When tetragonal IrNiRu [I4mm] is calculated with PBEsol, the ρ(300 K) is 11.4 μΩ-cm.
We ran rMS-RPBEl on tetragonal Sc2Se [I4/mmm] and found that its volume per atom is 20.0 A^3/atom.
We ran r2SCANh on tetragonal Mo2CaO4 [I41/amd] ([100] axis strained uniaxially by +1.2%) and found that its net magnetization is 0.00 μB/atom.
We ran OFR2 on trigonal ZrHfO [P3m1] ([0001]–[1-100] shear strain: +3.6%) and found that its N(E) within ~0.2 eV of E_F is 0.271 states/eV per atom and its average electron speed at the Fermi level is 5.678 10⁵ m/s.
When rhombohedral Sn2Cu3S2 [R-3m] (at the lattice parameters of Pd3Sn2S2) is calculated with r2SCAN+D3(BJ) (remark: doubtful), the N(E) within ~0.2 eV of E_F is 0.455 states/eV per atom.
When Cd6TeS5 [P1] is calculated with optB88-vdW (remark: doubtful: it includes the strain energy of another functional's geometry), the heat of formation is -0.57 eV per atom.
When orthorhombic ZrZn2O4 [Imma] is calculated with r2SCAN+D3(BJ), the electron effective mass m* is 0.36 mₑ.
We ran rVV10 on orthorhombic tin telluride (SnTe) [Pnma] (-1% (100) biaxial strain) and found that its ΔE vs. the undeformed cell is 1.650 meV/atom and its average in-plane stress (σ_xx + σ_yy)/2 (tensile > 0) is -0.776 GPa.